crystal  symmetry  system  theory  result
tetragonal Ti₅Cu₄Pt  P4/mmm, No. 123  -  DFT-PBEsol  near-Fermi-level density of states (DOS, window half-width ≈ 0.2 eV) 1.125 states/eV per atom; DOS spin polarization near EF -3.74 %; largest on-site spin moment 0.489 Bohr magnetons
rhombohedral Ir₃AlB  R3̄m, No. 166  -  DFT-r2SCAN  near-Fermi-level density of states (DOS, window half-width ≈ 0.2 eV) 0.571 states/eV per atom
tetragonal TaNi₂Al₅  I4/mmm, No. 139  at a pressure of 6 GPa  WC  near-Fermi-level density of states (DOS, window half-width ≈ 0.2 eV) 0.282 states/eV per atom
tetragonal SnGeSe  P4/nmm, No. 129  -  SCAN  near-Fermi-level density of states (DOS, window half-width ≈ 0.2 eV) 0.303 states/eV per atom